According to HSE06, Ba2N in R-3m (r2SCAN structure) (remark: without dispersion, so weakly bound layers or chains may lie too far apart) has an average Fermi velocity of 4.84 ×10⁵ m/s.

At the r2SCAN+rVV10 level, gallium-doped wurtzite Al0.67Sc0.33N (8.33% of cation sites) ((0001) film at +2% biaxial strain, one quasi-random Al28Sc16Ga4N48 cell, uniform polarization reversal through the layered hexagonal structure) shows a spontaneous polarization P_s (half the switched charge along c) of 96.7 μC/cm², an average anion displacement during polarization switching, measured against the cations of 0.913 Å and an effective anion charge averaged over the switching path of -3.10 e.

According to ωB97M-V//ωB97X-D3(BJ), gaseous RuF4 (name: ruthenium tetrafluoride) has a ruthenium 4d content of the orbital containing the added electron in the relaxed negative ion of 77 %, a ruthenium 5s content of the orbital containing the added electron in the relaxed negative ion of 14 %, a fluorine 2p content of the orbital containing the added electron in the relaxed negative ion of 7 % and a root-mean-square radius of the excess electron's orbital at the optimized anion geometry of 1.2 Å.

At the r²SCAN level, an extra Ca atom in amorphous SiBCN with 8% H (charge +2, mean over cells' lowest sites) (remark: this method missed its lab check; the glass is a bond-switching model; the guest binds to a flaw of the glass in some cells) shows a NN distance around Ca of 2.33 Å.